{"compound": "HfTi8PbSi2C6", "space_group": "P3m1", "method": "r²SCAN", "ρ_calc [g/cm3]": 6.44, "E_hull (compound itself excluded from the hull) [meV atom⁻¹]": 57, "crystal binding energy relative to isolated atoms [eV atom⁻¹]": 6.50, "N(EF) [per eV per atom]": 0.36}
{"compound": "magnesium beryllium hydride (MgBe2H6)", "space_group": "C2/c", "method": "r²SCAN", "ρ_calc [g/cm3]": 0.99, "crystal binding energy relative to isolated atoms [eV atom⁻¹]": 2.73}
{"compound": "thallium gallium antimonide (Tl3GaSb4)", "space_group": "Pm", "method": "r2SCAN+rVV10", "ρ_calc [g/cm3]": 8.17, "E_hull (compound itself excluded from the hull) [meV atom⁻¹]": 65, "crystal binding energy relative to isolated atoms [eV atom⁻¹]": 2.66, "N(EF) [per eV per atom]": 0.19}
{"compound": "Pt3CTe", "space_group": "Pm", "method": "r2SCAN+rVV10", "ρ_calc [g/cm3]": 13.47, "E_hull (compound itself excluded from the hull) [meV atom⁻¹]": 73, "crystal binding energy relative to isolated atoms [eV atom⁻¹]": 5.79, "N(EF) [per eV per atom]": 0.75}
{"compound": "hafnium sulfide (Hf4S5)", "space_group": "I4/m", "method": "r2SCAN+rVV10", "ρ_calc [g/cm3]": 8.95, "E_hull (compound itself excluded from the hull) [meV atom⁻¹]": 157, "crystal binding energy relative to isolated atoms [eV atom⁻¹]": 6.29, "N(EF) [per eV per atom]": 0.37}
{"compound": "Cr6WO12", "space_group": "R-3", "method": "r²SCAN", "ρ_calc [g/cm3]": 5.32, "crystal binding energy relative to isolated atoms [eV atom⁻¹]": 5.51}
{"compound": "Fe2AlSn intermetallic", "space_group": "Pmn21", "method": "r²SCAN", "ρ_calc [g/cm3]": 7.28, "E_hull (compound itself excluded from the hull) [meV atom⁻¹]": 280, "crystal binding energy relative to isolated atoms [eV atom⁻¹]": 3.94, "N(EF) [per eV per atom]": 0.44}
{"compound": "barium calcium manganese selenide (Ba2CaMnSe4)", "space_group": "Pnma", "method": "r²SCAN", "ρ_calc [g/cm3]": 4.62, "E_hull (compound itself excluded from the hull) [meV atom⁻¹]": 55, "crystal binding energy relative to isolated atoms [eV atom⁻¹]": 4.42}